First-principles data

When Au_Ni (6-fold site) in HfNiAl (space group P-62m) (sublattice concentration 1/9) is calculated with r2SCAN meta-GGA, the substitutional energy is 0.74 eV.
We ran HSE06 hybrid DFT on Lu_Sn in Ti3Sn (space group Pm-3m) (sublattice concentration 1/8) and found that its substitutional energy is 2.62 eV.
When Ir_Ta in tantalum tetratelluride (space group C2/c) (sublattice concentration 1/6) is calculated with r2SCAN+rVV10 (remark: doubtful: it includes the strain energy of another functional's geometry), the substitutional energy is 2.83 eV.
When Bi_Se (site 7 of 10) in ZrSnPt3Se10 (space group P3m1) (sublattice concentration 1/30) is calculated with rVV10, the substitutional energy is 0.33 eV.
We ran r2SCAN+D3(BJ) on Cu_Cd in Ca2CdAsSb (space group Cmc21) (sublattice concentration 1/6) (remark: doubtful) and found that its substitutional energy is 0.93 eV.
When Hf_Zr in Sc4ZrRh5 (space group P4/mmm) (sublattice concentration 1/4) is calculated with MACE-MPA-0 (machine-learned potential), the substitutional energy is -0.28 eV.
We ran DFT (PBEsol) on Se_N (site 2 of 5) in Hf3ZrTiN5 (space group R3m) (sublattice concentration 1/20) and found that its substitutional energy is 5.13 eV.
We ran DFT (PBEsol) on Nb substituting for Ti in Sc3Ti2TaN6 (space group C2/m) (1 in 6) and found that its substitutional energy is 1.26 eV.
We ran AM05 on Cu_Hg in MgHgZn2S4 (space group I-42m) (sublattice concentration 1/4) (remark: doubtful: it includes the strain energy of another functional's geometry) and found that its substitutional energy is 1.06 eV.
When S_As in InAl3AsSb3 (space group P1) (sublattice concentration 1/4) is calculated with r2SCAN meta-GGA, the substitutional energy is 0.45 eV.
We ran DFT (PBEsol) on Ir_Ti in ramsdellite titanium dioxide (sublattice concentration 1/8) and found that its substitutional energy is 7.74 eV.
When P_S in KN2O2SF5 (space group P21/m) (sublattice concentration 1/4) is calculated with r2SCAN+rVV10 (remark: doubtful: it includes the strain energy of another functional's geometry), the substitutional energy is -4.65 eV.
When Al_Hg (next to 2 Se and 2 Te) in MgHg3Se2Te2 (space group Pmm2) (sublattice concentration 1/12) is calculated with HSE06 hybrid DFT (remark: doubtful: it includes the strain energy of another functional's geometry), the substitutional energy is -0.38 eV.
When In_Ga in MgAu2Ga (space group P63/mmc) (sublattice concentration 1/8) is calculated with PET-MAD-S 1.6 (machine-learned potential), the substitutional energy is 0.14 eV.
We ran DFT (PBEsol) on P_N (next to 1 Al, 4 Sc and 1 Y) in YSc2AlN4 (space group Cmmm) (sublattice concentration 1/16) and found that its substitutional energy is 3.16 eV.
We ran r2SCAN meta-GGA on Ga_In in InAl6Sb7 (space group R3m) (sublattice concentration 1/4) and found that its substitutional energy is -0.11 eV.
When S_O (site 1 of 3) in Sr2Zr3O8 (space group C2/m) (sublattice concentration 1/16) is calculated with MACE-MPA-0 (machine-learned potential), the substitutional energy is 2.98 eV.
When Ni_Al in AgZn2AlSe4 (space group I-42m) (sublattice concentration 1/5) is calculated with HSE06 hybrid DFT, the substitutional energy is 2.53 eV.
When Sr_Y (12-fold site) in Y4CuIn (space group P21/m) (sublattice concentration 1/16) is calculated with DFT-LDA (remark: doubtful: it includes the strain energy of another functional's geometry), the substitutional energy is 0.38 eV.
We ran PET-MAD-S 1.6 (machine-learned potential) on Bi_W in tungsten digermanide (space group I4/mmm) (sublattice concentration 1/9) and found that its substitutional energy is 4.48 eV.
When Re_Pt in Cu3Au-type VPt3 (sublattice concentration 1/24) is calculated with SevenNet-l3i5 (machine-learned potential), the substitutional energy is 0.06 eV.
When Fe substituting for Pt (3-fold site) in Pt2Pd4GeSi2 (space group P1) (1 in 6) is calculated with DFT (PBEsol), the substitutional energy is 1.23 eV.
We ran r2SCAN meta-GGA on Sc substituting for Ca in SrCaSi4 (space group P-3m1) (1 in 4) and found that its substitutional energy is 0.50 eV.
We ran HSE06 hybrid DFT on Pd_Ir (4-fold site) in Mg2MnIr5B2 (space group P4/mbm) (sublattice concentration 1/20) (remark: not the ground state) and found that its substitutional energy is 0.29 eV.